chalcopyrite AgAlSe2 (I-42d), Ta substituting for Ag, 1 in 10 by LDA (remark: doubtful: the moment doesn't fit the electron count, so bands are partly filled on this k-mesh) -> net spin magnetisation per cell 3.877 Bohr magnetons, largest on-site spin moment 1.795 Bohr magnetons
CuAgSrGe2 (I-4m2) by HSE06 -> formation enthalpy -0.33 eV per atom
InTi3N (Cmmm), neutral N interstitial (N_i), vs. pure elements, 30 atoms/cell by BEEF-vdW (remark: doubtful: it includes the strain energy of another functional's geometry) -> E_form -1.12 eV
Mg2Ni3B (R-3m), neutral B interstitial, 24-atom cell by mBEEF -> D(E) averaged from about 0.4 eV below to about 0.4 eV above EF 0.379 states/eV per atom
Al4As3Sb (Cm) by PBEsol -> calculated largest Eg near the Fermi energy 1.049 eV, calculated electronic gap between occupied and empty levels 1.049 eV
HfSnSe3 (P2_1/m), free-standing 2D crystal, 1 ML by N12-SX -> calculated band gap 0.68 eV
Cu3NiCo3 (R3m) by PBEsol -> minimum optical phonon frequency ω_min at the Γ point (imaginary modes negative) 58.49 cm-1
DyCuSi (P63/mmc) by PBEsol -> D(E) averaged from about 0.2 eV below to about 0.2 eV above EF 2.625 states/eV per atom, spin polarization around the Fermi energy -89.74 %, largest on-site spin moment 4.765 Bohr magnetons
CuCoTi6 (I4/mmm), (100) slab, 10.5 Å slab by HSE06 -> calculated band gap 0.00 eV
SnPb3S2Se2 (P4/mmm) by PET-OMat-S (machine-learned potential) -> C44 13.04 GPa, Hill-averaged Poisson ratio 0.292, longitudinal sound speed in the polycrystalline material 3.368 km s⁻¹, aggregate shear-wave velocity VS 1.825 km s⁻¹, Debye temperature (elastic) 199.4 K
Ga4AuPt3Sr2 (C222), substitutional Si impurity at the Ga site (Si_Ga) (site 2 of 3), 1 out of 12 by PBEsol -> ΔE_sub -0.19 eV
Ag4LaBa3 (P4/mmm) by PBEsol -> compression modulus 32 GPa
Pd3Se (Cmcm), (110) slab, 9.1 Å slab by BLYP (remark: doubtful: it includes the strain energy of another functional's geometry) -> surface energy per unit area 0.57 J/m2
Al2Si2S5O (Cm) by r²SCAN (remark: doubtful) -> average electron effective mass 0.45 mₑ
IrHfGe (P6_3mc), (10-10) slab, 11.0 Å slab by HSE06 (remark: doubtful: the cells may differ in a second way, such as a distortion that only some of them made, so their differences needn't come from the stated change) -> D(E) averaged from about 0.2 eV below to about 0.2 eV above EF 0.442 states/eV per atom
GaAl3N2P2 (P3m1), In substituting for Ga, 1 in 4 by r²SCAN -> calculated electronic gap between occupied and empty levels 0.000 eV